First-principles data

[r2SCAN+rVV10] Mo(110)-(2×1) with 0.5 ML of O in threefold hollow sites, surface O atom (bonded to 3 Mo, and to Ga of the adsorbate; 0.1 Å above the adsorbate-free surface's top heavy atom) beside intact adsorbed GaMe3, coverage 0.89 per nm² (remark: at best metastable, as a reacted form is lower): shortest O–Mo bond length = 2.08 Å, longest O–Mo bond = 2.11 Å, O(surface)-Ga(adsorbate) bond distance = 2.04 Å